At the PBEsol level, ordered Zn0.8Hg0.2O [I4/m] shows a density of states within about 0.2 eV of the Fermi level of 0.099 states/eV per atom, a shear modulus (Hill average) of 49.19 GPa, a Young's modulus (Hill average) of 134.3 GPa, an elastic constant C11 of 206.6 GPa, an elastic constant C12 of 128.4 GPa and an elastic constant C13 of 149.7 GPa.
According to PBEsol, Pt8Cu [I4/mmm] has a density of states within about 0.2 eV of the Fermi level of 1.288 states/eV per atom, a shear modulus (Hill average) of 85.67 GPa, a Young's modulus (Hill average) of 232.9 GPa, an elastic constant C11 of 401.9 GPa, an elastic constant C12 of 192.2 GPa and an elastic constant C13 of 235.7 GPa.
According to OFR2, CaAgZnSi2 [I-4m2] (+3% biaxial strain in the (001) plane) has a density of states within about 0.2 eV of the Fermi level of 0.223 states/eV per atom and a mean in-plane stress, positive in tension of 4.107 GPa.
According to r²SCAN-L, GeSn2C3 [P3m1] has a hole mass (harmonic mean over directions) of 0.295 m_e.
According to AM05, Fe3Sn2Pb [P-6m2] (remark: doubtful: it includes the strain energy of another functional's geometry) has a formation energy of 0.15 eV per atom.
At the r2SCAN level, Mg2CdO3 [P-6m2] shows a volume of 12.8 Å³ per atom.
According to r2SCAN, K4AgCl5 [R-3m] has a static dielectric constant of 5.9.
At the PBEsol level, CdAl2 [Fm-3m] shows a volume of 20.7 Å³ per atom.